trigonal ScAgSe₂ [P-3m1, #164]; HSE06; volume 21.9 Å³ per atom